Simulation summary

compound & symmetry & functional & result \\
\hline
SrCu$_2$O$_4$ & I4$_1$/a & r2SCAN meta-GGA & electron mass (in the ab plane) 4.8 m_e; electron mass (along c) 6.6 m_e \\
Mn5(AsO4)3Cl & P63/m & HSE06 hybrid DFT & sizes of the largest moments within atomic spheres (Mn) 4.31 μB \\
YScIrO$_6$ & P$\bar{3}$1c & r2SCAN meta-GGA & energy above hull 29 meV/atom; cohesive energy 6.05 eV/atom; density 6.12 g/cm³; formation energy with spin-orbit coupling -2.466 eV/atom \\
Rb$_2$KNa$_3$Br$_6$ & C2/m & HSE06 hybrid DFT & theoretical band gap 5.4 eV \\
Bi$_2$CoTiO$_6$ & P2$_1$/c & HSE06 hybrid DFT & sizes of the largest moments within atomic spheres (Co) 2.63 μB \\
Y$_8$Ge$_3$AsTe$_3$ & R$\bar{3}$m & r²SCAN+rVV10 & interband ε2 (3 eV) 9.0; interband ε2 (5 eV) 8.8 \\
K2MgPuS4 & P2/m & r²SCAN shifted to the HSE06 gap & refractive index at 589 nm (at 34° from c) 2.20; refractive index at 589 nm (along b) 2.65; refractive index at 589 nm (at 16° from a) 2.68 \\
La2IrPt3Al4 & P-4m2 & r2SCAN meta-GGA & width of hyperbolic range 0.00 eV; mean interband ε2 from 800 to 2500 nm 38 \\
YRhIn$_5$ & P4/mmm & r2SCAN meta-GGA & permittivity at 633 nm (ε1) -1.4; permittivity at 633 nm (ε2) 26 \\
Mg$_3$PdPt$_2$In$_3$ & P$\bar{6}$2m & r2SCAN meta-GGA & states at the Fermi level 0.31 per eV per atom \\
Fr3P2 & C2/c & r²SCAN+rVV10 & resistivity times mean free path along worst axis 145 ×10⁻¹⁶ Ω m²; spin polarisation of current -100 % \\
V$_2$Pd$_8$Sn & C2/m & r2SCAN meta-GGA & mean Bader basin volume (V) 10.3 Å³; mean Bader basin volume (Pd) 16.3 Å³; mean Bader basin volume (Sn) 15.6 Å³ \\